First-principles data

DD-PBE0 on HSE06 geometries gives Al<sub>N</sub> in wurtzite aluminium nitride (#186) (charge -1, spin 1/2, about Cs symmetry, nucleus: Al with 4 Al at 2.25 to 2.27 Å, part of the defect and with the most spin) a ²⁷Al quadrupolar coupling constant of 24.3 MHz and a Voronoi atomic spin population ρ of 0.381 electrons. PBEsol on HSE06 geometries gives a Va<sub>O</sub>-Va<sub>Al</sub> pair in theta-aluminium oxide (#12) (charge +2, spin 3/2, on the Al site with 4 O at a mean 1.77 Å and the O site with 3 Al at a mean 1.83 Å, about Cs symmetry, nucleus: Al with 4 O at 1.75 to 1.80 Å, 3.39 Å from the atom with the most spin, mean of 2 alike) (remark: the ground state is unsure) a ²⁷Al quadrupolar coupling constant of -7.99 MHz and a Voronoi atomic spin population ρ of -0.001 electrons.